{"formula": "amorphous InGaZnO4 (cooled at 270 K/ps)", "case": "Zn atom (bonded to 5 O; 3.52 Å from the defect) at an O vacancy (charge 0; the missing O was bonded to 2 In and 2 Zn; nearest metals In at 1.4 Å, Zn at 2.0 Å, Zn at 2.0 Å, Zn at 3.3 Å and Ga at 3.3 Å)", "xc": "LAK on r2SCAN geometries", "remark": "such values missed their lab check; a learned potential made the glass; the structure isn't a minimum in HSE06; includes a lasting rearrangement of the glass", "C_Q (e²qQ/h) of ⁶⁷Zn [MHz]": -16.3}